Computed values

Calculations on the product-side complex on the gas-phase abstraction pathway from IrH(CO)$_4$ + O to Ir(CO)$_4$ + OH (triplet state) with ωB97M-V//ωB97X-D3(BJ) (remark: not checked against measurements; strong spin-orbit coupling is left out) yield an enthalpy at 298 K relative to the separated reactants of -128.2 kJ/mol. Calculations on the reactant complex of the gas-phase reaction Hf(CH3O)(MeCp)2(CH3) + HOSiH2OSiH2OH → Hf(OSiH2OSiH2OH)(CH3O)(MeCp)2 + CH4 (singlet; path: direct proton transfer from the second OH; second reactant: a molecular model of a pair of neighbouring silanols; surface modeled: silica) with r2SCAN-D4//ωB97X-D3(BJ) (remark: not checked against measurements) yield an enthalpy at 298 K relative to the separated reactants of -57.1 kJ/mol. Calculations on the reactant complex of the gas-phase protolysis PtF6 + HI → PtF5I + HF (triplet) with PW6B95-D3(BJ)//ωB97X-D3(BJ) (remark: not checked against measurements; strong spin-orbit coupling is left out) yield an enthalpy at 298 K relative to the separated reactants of -116.8 kJ/mol. With ωB97M-V//ωB97X-D3(BJ), we obtain for an intermediate of the gas-phase silylation Rh(hfac)(CO)2 + SiH2Cl2 → Rh(SiHCl2)(CO)2 + Hhfac (singlet, whose only reacting bonds are the old Rh-O and the new Rh-Si; Hhfac: hexafluoroacetylacetone (enol), hfac: hexafluoroacetylacetonate) (remark: not checked against measurements) an enthalpy at 298 K relative to the separated reactants of -14.0 kJ/mol. With r2SCAN-D4//ωB97X-D3(BJ), we obtain for the product-side complex on the gas-phase ligand-exchange pathway from MoF$_5$ + BCl$_3$ to MoClF$_4$ + BCl$_2$F (doublet spin state) (remark: not checked against measurements) an enthalpy at 298 K relative to the separated reactants of -74.4 kJ/mol. With ωB97M-V//ωB97X-D3(BJ), we obtain for the reactant complex of the gas-phase oxidative addition WCp2 + N2H4 → W(NH2)2Cp2 (triplet state) (remark: not checked against measurements; strong spin-orbit coupling is left out) an enthalpy at 298 K relative to the separated reactants of -15.8 kJ/mol. Calculations on the reactant-side complex (gas-phase protolysis, Ta(NH$_2$)$_2$F$_3$ + NH$_3$ → Ta(NH$_2$)$_3$F$_2$ + HF) (spin singlet) with PBE0-D3(BJ)//ωB97X-D3(BJ) (remark: not checked against measurements) yield an enthalpy at 298 K relative to the separated reactants of -82.5 kJ/mol. Calculations on the post-reaction complex of the abstraction WF$_6$ + GeH$_3$ → WF$_5$ + GeH$_3$F in the gas phase (doublet spin state) with PBE0-D3(BJ)//ωB97X-D3(BJ) (remark: not checked against measurements; strong spin-orbit coupling is left out) yield an enthalpy at 298 K relative to the separated reactants of -103.9 kJ/mol. Calculations on an intermediate of the gas-phase ligand exchange Rh(hfac)(CO)2 + BH3 → RhH(CO)2 + BH2OC(CF3)(CHC(CF3)(O)) (singlet, with both the old and the new bonds; hfac: hexafluoroacetylacetonate) with ωB97M-V//ωB97X-D3(BJ) (remark: not checked against measurements) yield an enthalpy at 298 K relative to the separated reactants of -57.2 kJ/mol. With PW6B95-D3(BJ)//ωB97X-D3(BJ) (ωB97X-V for some structures), we obtain for the product-side complex on the gas-phase ligand-exchange pathway from NiCl$_2$ + AlI$_3$ to NiClI + AlClI$_2$ (triplet state) (remark: not checked against measurements) an enthalpy at 298 K relative to the separated reactants of -206.1 kJ/mol. Calculations on the gas-phase pre-insertion complex of Pt(CH$_3$)$_2$(CO)$_2$ and SiHCl leading to Pt(SiHClCH$_3$)(CH$_3$)(CO)$_2$ (spin singlet) with r2SCAN-D4//ωB97X-D3(BJ) (remark: not checked against measurements) yield an enthalpy at 298 K relative to the separated reactants of -84.5 kJ/mol. Calculations on the reactant complex of the gas-phase protolysis Al(CH3CH(CH3)O)(CH3)2 + PH3 → Al(CH3)2(PH2) + CH3CH(CH3)OH (spin singlet) with PW6B95-D3(BJ)//ωB97X-D3(BJ) (remark: not checked against measurements) yield an enthalpy at 298 K relative to the separated reactants of -37.0 kJ/mol. With PW6B95-D3(BJ)//ωB97X-D3(BJ), we obtain for the reactant complex of the gas-phase abstraction TiCl4 + GeH3 → TiCl3 + GeH3Cl (doublet) (remark: not checked against measurements) an enthalpy at 298 K relative to the separated reactants of -7.4 kJ/mol. With ωB97M-V//ωB97X-D3(BJ), we obtain for the product complex of the gas-phase ligand exchange Ir(acac)(cod) + SiH3N(CH3)2 → Ir(N(CH3)2)(cod) + SiH3OC(CH3)(CHC(CH3)(O)) (singlet; acac: acetylacetonate, cod: 1,5-cyclooctadiene) (remark: not checked against measurements) an enthalpy at 298 K relative to the separated reactants of -45.4 kJ/mol. With PBE0-D3(BJ)//ωB97X-D3(BJ), we obtain for the reactant complex of the gas-phase abstraction MoO2Cl2 + GeH3 → MoO2Cl + GeH3Cl (doublet) (remark: not checked against measurements) an enthalpy at 298 K relative to the separated reactants of -24.0 kJ/mol. Calculations on the entrance-channel complex of the gas-phase Si(CH$_3$)$_4$ + O → Si(CH$_2$)(CH$_3$)$_3$ + OH abstraction (triplet state) with ωB97M-V//ωB97X-D3(BJ) (remark: not checked against measurements) yield an enthalpy at 298 K relative to the separated reactants of -2.0 kJ/mol. Calculations on the reactant-side complex (gas-phase protolysis, In(OH)Cl$_2$ + H$_2$O → In(OH)$_2$Cl + HCl) (spin singlet) with PBE0-D3(BJ)//ωB97X-D3(BJ) (remark: not checked against measurements) yield an enthalpy at 298 K relative to the separated reactants of -73.3 kJ/mol. With ωB97M-V//ωB97X-D3(BJ), we obtain for the product-side complex on the gas-phase ligand-exchange pathway from MoH(O)$_2$I + SiH$_4$ to MoH$_2$(O)$_2$ + SiH$_3$I (spin singlet) (remark: not checked against measurements) an enthalpy at 298 K relative to the separated reactants of 22.3 kJ/mol. Calculations on the product complex of the gas-phase protolysis Ni(EtCp)2 + HCl → Ni(EtCp)Cl + EtCpH (triplet; EtCpH: 1-ethylcyclopentadiene) with PW6B95-D3(BJ)//ωB97X-D3(BJ) (remark: not checked against measurements) yield an enthalpy at 298 K relative to the separated reactants of -29.0 kJ/mol. With ωB97M-V//ωB97X-D3(BJ), we obtain for the reactant complex of the gas-phase insertion TiI4 + SiHCl → Ti(SiHClI)I3 (singlet) (remark: not checked against measurements) an enthalpy at 298 K relative to the separated reactants of -65.4 kJ/mol. Calculations on the reactant complex of the gas-phase abstraction Rh(EtCp)(cod) + OH → Rh(cyclo[C(CHCH3)CHCHCHCH])(cod) + H2O (doublet; cod: 1,5-cyclooctadiene) with PBE0-D3(BJ)//ωB97X-D3(BJ) (remark: not checked against measurements) yield an enthalpy at 298 K relative to the separated reactants of -57.9 kJ/mol. Calculations on an intermediate in the gas-phase ligand metathesis AlF$_3$ + BBr$_3$ → AlBrF$_2$ + BBr$_2$F (singlet, with both the reactant and the product bonds) with r2SCAN-D4//ωB97X-D3(BJ) (remark: not checked against measurements) yield an enthalpy at 298 K relative to the separated reactants of -73.1 kJ/mol. Calculations on the initial complex of RuCl2(CO)3 with Zn(C2H5)2 on the gas-phase ligand-exchange pathway to Ru(C2H5)Cl(CO)3 + Zn(C2H5)Cl (in the singlet electronic state) with r2SCAN-D4//ωB97X-D3(BJ) (remark: not checked against measurements) yield an enthalpy at 298 K relative to the separated reactants of -55.8 kJ/mol. Calculations on the reactant-side complex (gas-phase protolysis, MoO$_2$Br$_2$ + CH$_3$CH$_2$OH → MoO$_2$(CH$_3$CH$_2$O)Br + HBr) (spin singlet) with ωB97M-V//ωB97X-D3(BJ) (remark: not checked against measurements) yield an enthalpy at 298 K relative to the separated reactants of -49.7 kJ/mol.